rhombohedral zinc hafnium fluoride ZnHfF6 (R-3), cell parameters taken from ZnTiF6 | DFT (PBEsol) | lowest optical phonon at the zone centre (negative if imaginary) 101.7 cm⁻¹ | mean electronic relative permittivity 2.379 | long-wavelength refractive index (mean over directions) 1.542 | birefringence (extraordinary less ordinary index) -0.004